Calculated properties

A W atom (bonded to 6 Cl, and to Ir of the surface) of intact adsorbed WCl6 on bare Ir(111) slab (areal coverage of 0.98 per square nanometer) was studied in r2SCAN+rVV10 (remark: at best metastable, as a reacted form is lower), where its minimum bond distance r_min(W–Cl) equals 2.31 Å, its W-Cl bond length (max) equals 2.60 Å, its W–Ir bond length to the surface equals 2.33 Å and its vertical distance above the highest heavy atom of the adsorbate-free surface equals 2.6 Å.
A W atom (in Cl4W; bonded to 4 Cl, and to 4 Pd of the surface) of the adsorbed product of the step WCl5 → WCl4* + Cl* on bare Pd(111) slab (areal coverage of 0.95 per square nanometer) was studied in r2SCAN+rVV10 (remark: the product may have lower forms), where its minimum bond distance r_min(W–Cl) equals 2.30 Å, its W-Cl bond length (max) equals 2.42 Å, its shortest W(adsorbate)–Pd(surface) bond length equals 2.45 Å, its longest W–Pd bond length to the surface equals 2.91 Å and its vertical distance above the highest heavy atom of the adsorbate-free surface equals 1.9 Å.